{"compound": "V3AsTe3", "space_group": "P63/m", "system": "at 600 kelvin", "method": "r²SCAN", "κL along a in a single 100 nm grain [W/m-K]": 1.1, "b-axis lattice thermal conductivity of a single 100 nm grain [W/m-K]": 1.1, "κL along c in a single 100 nm grain [W/m-K]": 2.1}
{"compound": "CoSb2O6", "space_group": "P42/mnm", "system": "at 300 kelvin", "method": "r2SCAN+U", "κL along a in a single 100 nm grain [W/m-K]": 14, "b-axis lattice thermal conductivity of a single 100 nm grain [W/m-K]": 14, "κL along c in a single 100 nm grain [W/m-K]": 15}
{"compound": "La3SbO7", "space_group": "Cmcm", "system": "at 300 kelvin", "method": "r²SCAN", "κL along a in a single 100 nm grain [W/m-K]": 1.6, "b-axis lattice thermal conductivity of a single 100 nm grain [W/m-K]": 2.0, "κL along c in a single 100 nm grain [W/m-K]": 2.9}
{"compound": "WMnCa2O6", "space_group": "P21/c", "system": "at 600 kelvin", "method": "r2SCAN+U", "κL along a in a single 100 nm grain [W/m-K]": 2.0, "b-axis lattice thermal conductivity of a single 100 nm grain [W/m-K]": 1.9, "κL along c in a single 100 nm grain [W/m-K]": 2.0}
{"compound": "Bi2EuO4Cl", "space_group": "P4/mmm", "system": "at 300 kelvin", "method": "r²SCAN", "κL along a in a single 100 nm grain [W/m-K]": 7.8, "b-axis lattice thermal conductivity of a single 100 nm grain [W/m-K]": 7.8, "κL along c in a single 100 nm grain [W/m-K]": 0.94}
{"compound": "MoMg3O6", "space_group": "R3", "system": "at 300 kelvin", "method": "r²SCAN", "κL along a in a single 100 nm grain [W/m-K]": 4.6, "b-axis lattice thermal conductivity of a single 100 nm grain [W/m-K]": 4.6, "κL along c in a single 100 nm grain [W/m-K]": 4.1}
{"compound": "BeZnSi2N4", "space_group": "I-4", "system": "at 300 kelvin", "method": "r²SCAN", "κL along a in a single 100 nm grain [W/m-K]": 19, "b-axis lattice thermal conductivity of a single 100 nm grain [W/m-K]": 19, "κL along c in a single 100 nm grain [W/m-K]": 20}
{"compound": "TiSrGe2O7", "space_group": "C2", "system": "at 300 kelvin", "method": "r²SCAN", "κL along a in a single 100 nm grain [W/m-K]": 2.9, "b-axis lattice thermal conductivity of a single 100 nm grain [W/m-K]": 2.1, "κL along c in a single 100 nm grain [W/m-K]": 3.2}
{"compound": "calcium-ferrite-type Ga2CaO4", "system": "at 300 kelvin", "method": "r²SCAN", "κL along a in a single 100 nm grain [W/m-K]": 4.6, "b-axis lattice thermal conductivity of a single 100 nm grain [W/m-K]": 8.5, "κL along c in a single 100 nm grain [W/m-K]": 4.5}
{"compound": "PtMgO3", "space_group": "R3c", "system": "at 600 kelvin", "method": "r²SCAN", "κL along a in a single 100 nm grain [W/m-K]": 9.3, "b-axis lattice thermal conductivity of a single 100 nm grain [W/m-K]": 9.3, "κL along c in a single 100 nm grain [W/m-K]": 11}
{"compound": "Co2Ge", "space_group": "Pnma", "system": "at 600 kelvin", "method": "r²SCAN", "remark": "metallic, and in good metals electrons carry most of the heat; the lattice part leaves out scattering by electrons, so may be too high", "κL along a in a single 100 nm grain [W/m-K]": 1.6, "b-axis lattice thermal conductivity of a single 100 nm grain [W/m-K]": 2.5, "κL along c in a single 100 nm grain [W/m-K]": 2.1}
{"compound": "Ni3VO8As", "space_group": "C2/m", "system": "at 600 kelvin", "method": "r2SCAN+U", "κL along a in a single 100 nm grain [W/m-K]": 3.7, "b-axis lattice thermal conductivity of a single 100 nm grain [W/m-K]": 4.5, "κL along c in a single 100 nm grain [W/m-K]": 4.6}